{"formula": "antifluorite Na2S", "sg": "Fm-3m", "xc": "DFT-PBEsol", "bulk modulus B [GPa]": 29, "experiment": "bulk modulus = 49.4 GPa (antifluorite)"}